[HSE06 hybrid DFT] trigonal C6HfNb3Si2 [P3m1, no. 156]: K0 = 199 GPa
[r2SCAN meta-GGA] cubic AlCuIrNb [F-43m, no. 216]: K0 = 214 GPa
[SevenNet-l3i5 (machine-learned potential)] orthorhombic CN3NbTi3 [Pmm2, no. 25]: K0 = 295 GPa
[HSE06 hybrid DFT] orthorhombic CaCuIrLa [Amm2, no. 38]: K0 = 62 GPa